With r2SCAN meta-GGA, we obtain for BaAg8As4 (space group I4/m) an average Ba Bader charge of 1.43 e, an average Ag Bader charge of 0.10 e and an average As Bader charge of -0.57 e.

With r2SCAN+rVV10, we obtain for Bi3 Ca1 Rh1 (space group Amm2, No. 38) an average Ca Bader charge of 1.39 e, an average Rh Bader charge of -0.76 e and an average Bi Bader charge of -0.21 e.

Calculations on LuSc3(BO3)4 (space group P-1) with r2SCAN meta-GGA yield an average Lu Bader charge of 2.29 e, an average Sc Bader charge of 2.19 e, an average B Bader charge of 2.42 e and an average O Bader charge of -1.55 e.

With r2SCAN meta-GGA, we obtain for Ir2 Si1 V1 (space group P4/mmm, No. 123) an average Ir Bader charge of -1.37 e, an average V Bader charge of 1.18 e and an average Si Bader charge of 1.56 e.

With r2SCAN+rVV10, we obtain for lutetium thiophosphate (space group P-1, No. 2) an average Lu Bader charge of 2.00 e, an average P Bader charge of 1.59 e and an average S Bader charge of -0.90 e.

Calculations on Rb2KCdCl5 (space group Immm) with r2SCAN+rVV10 yield an average Rb Bader charge of 0.86 e, an average K Bader charge of 0.91 e, an average Cd Bader charge of 1.21 e and an average Cl Bader charge of -0.77 e.

Calculations on La1 O1 S2 Te1 (space group P4/nmm, No. 129) with r2SCAN meta-GGA yield an average La Bader charge of 2.08 e, an average O Bader charge of -1.33 e, an average Te Bader charge of 0.87 e and an average S Bader charge of -0.81 e.

With r2SCAN meta-GGA, we obtain for Hg1 Na2 O8 S2 (space group C2/c, No. 15) an average Na Bader charge of 0.91 e, an average Hg Bader charge of 1.31 e, an average S Bader charge of 4.05 e and an average O Bader charge of -1.40 e.

With r2SCAN+rVV10, we obtain for Y6MgTe8 (space group Fm-3m) an average Y Bader charge of 1.71 e, an average Mg Bader charge of 1.64 e and an average Te Bader charge of -1.49 e.

With r2SCAN meta-GGA, we obtain for Ca3 In3 Rh2 (space group P-62m, No. 189) an average Ca Bader charge of 1.35 e, an average Rh Bader charge of -1.42 e and an average In Bader charge of -0.40 e.

With r2SCAN+rVV10, we obtain for chlorobenzoic acid (space group P21, No. 4) an average C Bader charge of 0.23 e, an average H Bader charge of 0.21 e, an average O Bader charge of -1.20 e and an average Cl Bader charge of -0.26 e.

With r2SCAN meta-GGA, we obtain for Au5 Ge2 La4 (space group P2/m, No. 10) an average La Bader charge of 1.61 e, an average Au Bader charge of -0.98 e and an average Ge Bader charge of -0.77 e.

Calculations on MnPtCu4 (space group C2/m) with r2SCAN meta-GGA yield an average Mn Bader charge of 0.80 e, an average Pt Bader charge of -0.88 e and an average Cu Bader charge of 0.02 e.

Calculations on barium hexafluorotitanate (space group Fm-3m, No. 225) with r2SCAN meta-GGA yield an average Ba Bader charge of 1.79 e, an average Ti Bader charge of 2.57 e and an average F Bader charge of -0.73 e.

Calculations on Cu5 Si2 Sr1 (space group Immm, No. 71) with r2SCAN meta-GGA yield an average Sr Bader charge of 1.37 e, an average Cu Bader charge of -0.19 e and an average Si Bader charge of -0.20 e.

With r2SCAN meta-GGA, we obtain for Pd14 Ta1 Zr1 (space group P4/mmm, No. 123) an average Zr Bader charge of 1.83 e, an average Ta Bader charge of 1.67 e and an average Pd Bader charge of -0.25 e.